Compound; Space group; Theory; Remark; Result
cubic CsPbBr₃; -; r2SCAN+rVV10; -; "first-neighbor distance r(Pb–Br) 2.94 Å; first-neighbor distance r(Cs–Br) 4.16 Å"
AuGeSb; C2; r2SCAN+rVV10; -; "modulus of the antimony nuclear quadrupole coupling e²Qq/h 150 MHz; maximum antimony nuclear quadrupole resonance (NQR) frequency 44.2 MHz"
ScZr₃C₄; P2/c; r²SCAN; -; "elastic stiffness constant C11 397 GPa; elastic stiffness constant C12 113 GPa; elastic stiffness constant C13 118 GPa; elastic stiffness constant C22 402 GPa; elastic stiffness constant C23 118 GPa; elastic stiffness constant C33 396 GPa"
Sc₄AgZnAl₂; R-3m; r²SCAN; -; "abs. cross section per particle volume (small sphere in water, 400–700 nm) 18 μm²/μm³; abs. cross section per particle volume (small sphere in water, 700–1350 nm) 4.9 μm²/μm³"
BaPtAs; I41md; r2SCAN+rVV10; -; "imaginary part of the interband dielectric function at 3 eV 6.4; imaginary part of the interband dielectric function at 5 eV 6.6"
BaMg₁₀Ag₂; Fmmm; r²SCAN; -; "imaginary part of the interband dielectric function at 3 eV 5.3; imaginary part of the interband dielectric function at 5 eV 1.7"
Ca₃Ag₂Zn; Cmmm; r²SCAN; -; "elastic stiffness constant C44 19.4 GPa; elastic stiffness constant C55 19.6 GPa; elastic stiffness constant C66 12.8 GPa"
C₁₄H₁₇N₃O₄; P-1; r2SCAN+rVV10; -; "conduction-band effective mass along the [111] axis 1.3 m₀; m_e* at 10° from a 12 m₀"
VCoSi; F-43m; r²SCAN; -; "average Bader volume of V 9.8 Å3; average Bader volume of Co 14.2 Å3; average Bader volume of Si 14.9 Å3"
C₉H₁₄Cl₆N₂O₄; P2₁; r2SCAN+rVV10; -; "m_h* (3° from a) 5.1 m₀; hole effective mass at 3° from the normal to the ab plane 22 m₀"
SrReF6; Fm-3m; r²SCAN; -; "first-neighbor distance r(Re–F) 1.96 Å; first-neighbor distance r(Sr–F) 2.41 Å"
MoTeS; P6₃mc; r2SCAN+rVV10; -; "m_n* parallel to the (001) plane 0.63 m₀; m_e* along c 0.61 m₀"
NbMn₄Sn; F-43m; r²SCAN; -; formation energy 0.03 eV per atom
Sr₃Rh₂Zn₉; Immm; r²SCAN; -; "V_zz(Rh) -1.97 ×10²¹ V/m²; η_Q(Rh) 0.30"
C₁₂H₁₆CdN₂O₈; C2/m; HSE06; -; calculated E_g 4.88 eV
Ba₆Sr₃Mg; P2₁/m; r²SCAN; metallic, and in good metals electrons carry most of the heat; "Pugh's ratio B/G 1.76; P-wave velocity V_P 2.35 km/s; v_t 1.34 km/s; mean acoustic wave velocity 1.49 km/s; Debye temperature (Θ_D) 115 K; lower limit of lattice thermal conductivity 0.19 W/(m·K)"